First-principles data

β-V<sub>2</sub>O<sub>5</sub>, interstitial Be (Be<sub>i</sub>) by the study of a defect in HSE06 (on r²SCAN+rVV10's structures) → HSE06 ionization energy of the deepest defect level, measured from the nearer band edge 0.77 eV